Calculated properties

| Compound | Symmetry | System | Theory | Remark | Result |
|---|---|---|---|---|---|
| an extra Ta atom in amorphous Al2O3 | - | charge +2, Fermi level at mid-gap, mean over cells' lowest sites | r2SCAN+rVV10 on r2SCAN geometries | not checked against measurements; a learned potential made the glass | solution energy referenced to bulk Ta 1.64 eV; solution energy referenced to the isolated Ta atom -6.66 eV |
| bare Si(100), with buckled dimers (p(2×2)) | - | C atom (bonded to 2 H, N and C) of intact adsorbed EtNH2, coverage 0.85 per nm² | PBEsol ΔSCF on r2SCAN+rVV10 geometries | - | C 1s binding energy (referenced to the vacuum level of the adsorbate-free surface, calibrated to one measured line) 291.58 eV |
| monoclinic (P21/c) Hf0.5Zr0.5O2 with Sr on 3.12% of the cation sites and W on 3.12% of the cation sites | - | stress-free, one quasi-random Hf15Zr15SrWO64 cell | r2SCAN+rVV10 | - | crystal density 7.972 g cm⁻³; effective phonon frequency of the polar modes 339 cm^-1 |
| CoCp2 adsorbed on amorphous Al2O3 with 7.2 F per nm² | - | coverage 0.90 per nm², intact | r2SCAN+rVV10 | one small patch, and a learned potential made the glass; the surface is metastable, as it has a lower form | deformation energy of the substrate 0.62 eV; energy cost of distorting the adsorbate from its free geometry to its adsorbed geometry 0.21 eV; adsorbate-slab interaction energy, excluding deformation energies -2.14 eV; dispersion component of the adsorption energy from the nonlocal correlation functional -0.38 eV |
| periodic (110) heterostructure of alternating B1-phase MgO and ZnO layers | - | 2 and 2 cation planes in turn, stress-free, space group Pmmn, pseudocubic axes a ≤ b, single domain at 0 K and fixed strain | DFT-PBEsol | not checked against measurements; r2SCAN+rVV10 misses the rise in permittivity seen in real (Be,Mg)O films | average static permittivity ⟨εs⟩ 16.3; cross-plane static dielectric constant κ 14.9; static relative permittivity along the a axis 16.5; b-axis static dielectric constant 16.5; static dielectric constant along c 16.0 |
| otherwise adsorbate-free Ge(001)-(2×1) | - | reaction PCl2* → PCl* + Cl* (decomposition of an adsorbed fragment; the group's Cl moves to a surface Ge atom that is two bonds from its site, and its P atom bonds to a surface Ge atom that is bonded to its site) at neighbouring atoms of two dimers in one row (Ge-PCl2 and Ge-Cl), surface cell area 2.56 nm² | r2SCAN+rVV10 | - | Cl-Ge bond length of the newly formed bond in the product 2.20 Å; P-Ge bond length of the newly formed bond in the product 2.34 Å |
| amorphous In-Ga oxide (In:Ga = 1:5) | - | O atom (bonded to 3 Ga; 3.12 Å from the defect) at an O vacancy (charge 0; the missing O was bonded to 3 Ga; nearest metals Ga at 1.4 Å, Ga at 1.8 Å, Ga at 2.2 Å, Ga at 3.4 Å and Ga at 3.4 Å) | LAK on r2SCAN geometries | such values missed their lab check; a learned potential made the glass | ¹⁷O quadrupolar coupling constant C_Q 4.59 MHz |
| single Si atom adsorbed on V(110) | - | - | RPBE | the same calculation in r2SCAN+rVV10 missed its lab check on barriers; the slab's magnetism may be an artefact | adatom migration barrier for hopping in the most favorable direction 0.259 eV |
| Si–Si bond cleavage in Si(OH)3-Si(SiH3)2GeH3 (SiGe cluster model) by H2O in aqueous solution | - | +3 explicit H2O, pure H2O, associative | r2SCAN-D4/SMD//B3LYP-D4 | this method missed its lab check | overall free-energy barrier ΔG‡ (25 °C, largest climb from the reactants or any earlier minimum) 67.1 kJ/mol; log10 of the reaction rate per bond in 1/s from the Eyring equation for pure water at 25 °C 1.0 |
| SiH3SiH2SiH2 on TaSi2(10-12) with Si termination and an Cl precoverage of 9.2 per nm² | - | 1.53 nm² surface supercell | rev-vdW-DF2 | the surface itself rearranges; the layer rearranges into a higher form than its reference, and a lower one may exist; the layer has a lower arrangement that the search missed; may include a further rebuilding of the surface; the layer is metastable | shortest bond from adsorbate Si to surface Si 2.31 Å; minimum adsorbate–surface Si–Ta distance 2.92 Å; minimum adsorbate–surface H–Ta distance 1.93 Å; minimum adsorbate–surface H–Si distance 1.80 Å; longest Si-H bond length in the adsorbate 1.64 Å; d_max(Si-Si) within the adsorbate 2.39 Å |
| Nb_3/CoSi2(111) (bare, Si-Co-Si-terminated) | - | lowest-energy flat-lying configuration | r2SCAN+rVV10 | - | shortest Nb-Nb distance in the cluster 3.00 Å; nearest-neighbour distance to surface Si 2.48 Å; Q_Bader of the cluster 2.38 e; net Hirshfeld spin moment of the cluster 0.0 μB; metal–support adhesion energy of the whole cluster, with the free cluster held in its adsorbed shape (positive if bound) 15.84 eV |
| monoclinic ZrO2 | P2_1/c | substitutional technetium impurity at the zirconium site, net magnetization 1 μB (q = -2), 2 μB (q = -3) | DFT-HSE06 | the spin is unsure; a lower electronic state was found; one charge is never the lowest (negative U); the host also self-traps holes; such energies were too low in their lab check | vertical emission energy for recombination of a valence band hole with the defect in charge state -3 3.21 eV |
| Ga dangling bond back-bonded to three N atoms near the interface of SiO2 on the polar faces of GaN | - | 0.7 Å into the GaN from interface 1, the Ga face, (0001), of GaN against SiO2, total charge 0, reaction: among the atoms of Ga-H + HF, a step that breaks Ga-H and F-H and forms Ga-F, Ga-H and H-H | RPBE | one path at one site in one model; a more direct path may be much lower; an end point may not be fully relaxed; the path dips below its end; not checked against measurements | back-reaction barrier, Eb,rev 0.09 eV |
| initially bare wurtzite ZnO(10-10), then modified (O replaced by 2 Cl: 0.7 per nm²) | - | recoil ejection of ZnCl from the surface, kick along the outward normal to the group ZnCl as a whole with ligands that it shared with its neighbours, which has 2 Zn-O, 1 Zn-Cl and 1 Cl-Zn bonds to the surface and whose Zn lies 1.71 Å below the highest atom, 1.34 nm² cell at 0 K, one trajectory after a recoil of 7.225 eV | r2SCAN molecular dynamics | may be off, as the trajectory didn't conserve energy well | polar ejection angle θ of ZnCl2 at the moment of escape 23 deg; lateral kinetic energy of ZnCl2 as it clears the surface 0.07 eV; kinetic energy of ZnCl2 in its center-of-mass frame as it clears the surface 1.28 eV; E_kin of the slab at the instant the ejected ZnCl2 clears the surface 0.98 eV; largest substrate-atom displacement u_max at the instant the emitted ZnCl2 gets clear 0.48 Å |
| α-cristobalite SiO2(101) with 4.9 single silanols per nm² | - | band of the antisymmetric C-H stretch of CH3 bonded to O (6 modes per cell) at the reacting site before the step O-Hf(OMe)3* + H2S → O-Hf(OMe)2(SH)* + MeOH (earlier: Hf(OMe)4 monomer binds at O-H and loses OMe as MeOH), 1.6 nm² cell | DFT-PBEsol | such values missed their lab check in r2SCAN+rVV10 | intensity-weighted band centre (harmonic) 2988 cm^-1 |
| (In + Cl)-doped rutile TiO2 (16-f.u. cell, 1 Ti replaced with In, 1 O replaced with Cl) | - | energetically preferred among the configurations studied, no residual stress, space group No. 8 (Cm), a ≤ b (ideal rutile host axes), monodomain at 0 K with strain held fixed | DFT-PBEsol | the same calculation in r2SCAN+rVV10 missed its lab check; the rutile cell can't hold a distortion that may lower it; a very soft mode makes the permittivity uncertain along one axis; the cell is polar, so this may be a frozen ferroelectric's response; undoped rutile TiO2 comes out much too soft | lowest principal static k-value 37.1; intermediate principal static relative permittivity 146; largest eigenvalue of the static dielectric tensor 530 |